Computed values

formula  space group  case  theory  remark  result  measured
Ag3Cu7  Pmmm  (110) surface, 4.0 Å film  HSE  -  computed bandgap 0.00 eV  -
BaCoGe  P4/nmm  -  HSEsol  -  density of states within about 0.2 eV of the Fermi energy 0.424 states/eV per atom; spin polarisation of the electronic states near the Fermi level -42.44 %; largest single-site spin moment (m_max) 0.047 μB  -
CuCd2GaTe3S  Cm, no. 8  -  HSE  -  E_form -0.52 eV/atom  -
Sc2PdAg  P4/mmm  -  OFR2  -  density of states within about 0.4 eV of the Fermi energy 0.778 states/eV per atom  -
Mg3Zn4Se7  R3m  -  r²SCAN  -  E_form -1.10 eV/atom  -
Rh2O3(II)-type Ga2O3  -  -  SevenNet-l3i5 (machine-learned potential)  -  E_form -1.76 eV/atom  Ga2O3 (C2/m): formation enthalpy -2.2455 eV/atom (298 K)
InBiTe2  R-3m, no. 166  (11-20) face, 4.5-Å-thick slab  GGA-PBEsol  -  computed smallest direct gap 0.478 eV  -
Zn3AsBr2I  Pm, no. 6  Te(I) center, site fraction 1/4  r²SCAN  -  a-axis length 6.738 angstrom; cell length b 4.032 angstrom; c 7.400 angstrom; average of the 3 shortest interatomic distances from the doping site 2.565 angstrom; change in average atomic volume -1.721 %  -
SrCa2N2  P-3m1, no. 164  -  evGW0@PBEsol  -  computed maximum bandgap in the neighbourhood of the Fermi energy 2.433 eV; computed E_gap (HOMO-LUMO) 2.433 eV  -
ZnPSeS2  C2/m  -  mTASK  -  computed smallest direct gap 3.415 eV  -
GdCoSi3  I4mm, no. 107  (1 0 0) face, 6.0-Å-thick slab  HSE  -  computed bandgap 0.00 eV  -
SnC  R-3m, no. 166  -  GGA-PBEsol  -  density of states within about 0.4 eV of the Fermi energy 0.143 states/eV per atom  -
SnSiGe2  R3m, no. 160  -  LAK  -  density of states within about 0.4 eV of the Fermi energy 0.035 states/eV per atom  -
CoGa4Al  I4/mcm, no. 140  neutral Al(Ga) center, relative to the pure elements, supercell of 24 atoms  GGA-PBEsol  -  defect formation enthalpy ΔHf -0.10 eV  -
Y6RuRh5  Cmmm, no. 65  neutral Ru(Y) center (next to 6 Rh and 2 Ru), 36 atoms/cell  GGA-PBEsol  -  density of states within about 0.4 eV of the Fermi energy 0.598 states/eV per atom  -
Ca2Mg2Ag5Au3In4  Cm, no. 8  -  PET-OMat-S (machine-learned potential)  -  θD from elastic constants 149.5 K  -
Y2TeS  R3m  Se substituting for Te, 1 in 13  r²SCAN  -  a-axis length 4.022 angstrom; c 21.28 angstrom; average of the 6 shortest interatomic distances from the doping site 3.043 angstrom; change in average atomic volume -0.629 %  -
TiVCoAl  F-43m, no. 216  (1 1 0) face, 6.3-Å-thick slab  PBEsol+DMFT  -  largest long-lived d-shell local moment in the paramagnetic state 2.754 μB; largest unscreened (instantaneous) d-shell local moment 3.109 μB  -
aluminate sodalite Cd4Al6O12Te  -  neutral Al(Cd) center, relative to the pure elements, supercell of 46 atoms  r2SCAN+rVV10  -  defect formation enthalpy ΔHf -1.06 eV  -
Co2Pt6Ni  Fmmm, no. 69  (0 1 0) face, 5.6-Å-thick slab  GGA-PBEsol  -  E_vac − EF 5.53 eV  -
AlIn2Ga3As2Sb4  C222, no. 21  -  HSE12s  -  density of states within about 0.4 eV of the Fermi energy 0.335 states/eV per atom  -
BaPt3  C2/m, no. 12  -  r²SCAN  -  density of states within about 0.4 eV of the Fermi energy 0.530 states/eV per atom  -
MgPb3SnS5  R3m, no. 160  (11-20) face, 4.0-Å-thick slab  BLYP  -  E_vac − E_VBM 4.49 eV  -
In3Al6BC2  C2/m, no. 12  -  GGA-PBEsol  doubtful: the cell and its end members may not have kept one structure  alloy formation enthalpy from the R-3m parent compounds InAl2C and InAl2B 5.494 meV/atom  -
BaFeSi3  I4mm  (100) surface, 6.4 Å film  HSE  -  net spin moment 0.49 Bohr magnetons per atom  -
UFe6Ge6  P6/mmm, no. 191  Si(Ge) center (site 3 of 3), 16.7% Si doping  PBEsol+SOC  -  density of states within about 0.4 eV of the Fermi energy 1.281 states/eV per atom; total spin magnetic moment of the cell 8.031 μB; largest single-site spin moment (m_max) 1.352 μB; magnitude of the largest atomic orbital magnetic moment 0.498 μB  -
Ca2PdIn8  P4/mmm  -  r²SCAN  -  bulk modulus B 51 GPa  -
MgY4Zn2Al  R-3m  Sc substituting for Y (14-fold site), 1 in 16  r²SCAN  -  a-axis length 5.126 angstrom; c 25.18 angstrom; average of the 14 shortest interatomic distances from the doping site 3.306 angstrom; change in average atomic volume -1.123 %  -
NbRhPt3  -  (001) thin film, thickness ≈ 8 Å, indexed as {110} in the underlying tetragonal cell, Ta substituted for the outermost Nb  r²SCAN  -  density of states within about 0.2 eV of the Fermi energy 0.749 states/eV per atom  -
V2CS2  R-3m, no. 166  -  vdW-DF-cx  -  density of states within about 0.4 eV of the Fermi energy 0.379 states/eV per atom  -
Hf5NbRu6  Immm, no. 71  -  PET-MAD-S 1.6 (machine-learned potential)  -  Voigt–Reuss–Hill shear modulus 78.82 GPa; polycrystalline Young's modulus (Hill) 201.4 GPa; VRH Poisson's ratio 0.277; polycrystalline longitudinal elastic wave velocity vl 4.423 km s⁻¹; transverse wave speed cT in a polycrystalline solid 2.455 km s⁻¹; θD from elastic constants 317.6 K  -
MgIrP  Pnma, no. 62  (1 0 0) face, 6.4-Å-thick slab  HSE  -  E_vac − EF 4.33 eV  -